With PBE, we obtain for Si-XII an energy relative to the diamond cubic phase of 159.4 meV per atom.